With WC, we obtain for layered perovskite Sr2MoO4 (+2.4% [110] uniaxial strain, lateral dimensions fixed) a density of states within about 0.2 eV of the Fermi level of 0.404 states/eV per atom.